With SCAN, we obtain for a sheet of In2SeS a harmonic mean of the directional hole effective masses of 4.517 m0.

Measurements on unstrained ZnS (phase not stated) find a hole mass of 0.57 m_e (average weighted mass). Calculations on 8H-ZnS in P63mc (+1% biaxial strain in the (0001) plane) with GGA-PBEsol yield a harmonic mean of the directional hole effective masses of 0.361 m0, a strain energy of 1.654 meV per atom and a direction-averaged in-plane stress σ_ip (positive for tension) of 1.534 GPa.

Calculations on Rb4HgP2 in R-3m with r²SCAN yield a harmonic mean of the directional hole effective masses of 1.942 m0.

Calculations on ScInAlN3 in Imm2 with DFT-LDA yield a harmonic mean of the directional hole effective masses of 0.525 m0.

With PW91, we obtain for KAgCl2 in P-3m1 (on the lattice of RbAgCl2) a harmonic mean of the directional hole effective masses of 1.711 m0.

Calculations on NaGaSe2 in I-42d with r²SCAN yield a harmonic mean of the directional hole effective masses of 0.519 m0.

With r²SCAN, we obtain for MgZn3S2Te2 in P3m1 a harmonic mean of the directional hole effective masses of 0.317 m0.

With optB88-vdW, we obtain for Hf2ZrSi3N8 in P1 (+2% biaxial strain parallel to (010)) a harmonic mean of the directional hole effective masses of 1.361 m0.

With PBE+D3(BJ), we obtain for ordered W0.5Mo0.5S0.5Se1.5 in Pmn21 (+1% biaxial strain parallel to (010)) a harmonic mean of the directional hole effective masses of 0.773 m0, a strain energy of 2.606 meV per atom and a direction-averaged in-plane stress σ_ip (positive for tension) of 2.332 GPa.

With PBE+D3(BJ), we obtain for AlB3As4 in P-6m2 a harmonic mean of the directional hole effective masses of 0.470 m0.

With GGA-PBEsol, we obtain for GeSi4C5 in I-4m2 (-2.4% uniaxial strain along [110]) a harmonic mean of the directional hole effective masses of 0.462 m0, a strain energy of 5.794 meV per atom and a tension-positive uniaxial stress of -7.103 GPa.

With GGA-PBE, we obtain for InAl2As3 in Cm a harmonic mean of the directional hole effective masses of 0.203 m0.

Calculations on ordered Ge0.25Si0.75O2 in C2/m (under biaxial strain of +2% in the (100) plane, other dimensions fixed) with GGA-PBEsol yield a harmonic mean of the directional hole effective masses of 1.270 m0, a strain energy of 13.41 meV per atom and a direction-averaged in-plane stress σ_ip (positive for tension) of 13.16 GPa.

Calculations on Ca2OF2 in Cmmm (at 3 gigapascals) with PBE+D3 (remark: doubtful) yield a harmonic mean of the directional hole effective masses of 2.614 m0.

Calculations on W2TeO9 in Cmmm (uniaxial [100] strain of -3.6%, laterally clamped) with GGA-PBE (remark: doubtful) yield a harmonic mean of the directional hole effective masses of 1.703 m0 and a strain energy of 23.90 meV per atom.

With GGA-PBE, we obtain for ordered Zr0.5Ti0.5O2 in Pmmm (uniaxially strained by -1% along [001]) a harmonic mean of the directional hole effective masses of 2.279 m0, a strain energy of 1.459 meV per atom and a tension-positive uniaxial stress of -3.600 GPa.